First-principles data

cubic ordered In0.75Al0.25As (#215), Bi-on-Al substitution, atomically ordered alloy
functional: DFT-HSE06
distance from the Bi atom to its nearest neighbour, As (charge +2): 2.70 Å
displacement of the Bi atom from the lattice site (charge +2): 0.00 Å
distance from the Bi atom to its nearest neighbour, As (charge 0): 2.81 Å
displacement of the Bi atom from the lattice site (charge 0): 0.01 Å